AM05 predicts that Al on the Zn site (AlZn) in BeZnO2 (I-42d) (1/8 substitution) has an energy of substitution of -0.80 eV.

DFT (r2SCAN) gives Cu on the Zn site (CuZn) in rock-salt zinc(II) oxide (1/16 substitution) an energy of substitution of 1.98 eV.

PET-MAD-S 1.6 (machine-learned potential) gives B substituting for Si in SnSiGe2 (R3m) (1 in 7) an energy of substitution of 1.07 eV.

DFT (r2SCAN) predicts that Sb substituting for Ru in RuTe2 (Pa-3) (1 in 8) (remark: doubtful: it includes the strain energy of another functional's geometry) has an energy of substitution of 2.71 eV.

DFT (r2SCAN) gives Nb substituting for W in Ta2WMoN4 (P-6m2) (1 in 4) (remark: doubtful: it includes the strain energy of another functional's geometry) an energy of substitution of -1.85 eV.

DFT (r2SCAN) predicts that Na on the Ca site (NaCa) (4-fold site) in orthorhombic dicalcium silicide (1/16 substitution) (remark: doubtful: it includes the strain energy of another functional's geometry) has an energy of substitution of 1.19 eV.

r2SCAN+D3(BJ) predicts that Sb on the Se site (SbSe) (site 2 of 3) in InGa3TeSe3 (P3m1) (1/12 substitution) (remark: doubtful: it includes the strain energy of another functional's geometry) has an energy of substitution of 2.32 eV.

rVV10 gives substitutional N (NC) in carbon (Fmmm) (1/48 substitution) (remark: doubtful: the cells may differ in a second way, such as a distortion that only some of them made, so their differences needn't come from the stated change) an energy of substitution of 0.87 eV.